Calculated properties

- InGaZnO$_{4}$ in the amorphous phase, O atom (bonded to 1 In and 2 Ga at 1.83 to 2.10 Å), pristine, quenched model 4: r2SCAN (remark: such values missed their lab check; a learned potential made the glass) C_Q (e²qQ/h) of ¹⁷O 4.78 MHz, EFG asymmetry parameter η 0.01
- Ge (germanium) [Fd$\bar{3}$m, #227], substitutional N on the Ge site at the (111) intrinsic stacking fault, charge 0, carrier retained (heavily doped case), bulk site taken as zero: HSE06 on r²SCAN geometries (VASP) (remark: not checked against measurements; the cell has little or no gap) E$_{seg}$ (hexagonal stacking, 0.4 Å from the fault midplane) -0.061 eV, E$_{seg}$ (hexagonal stacking, 2.9 Å from the fault midplane) 0.009 eV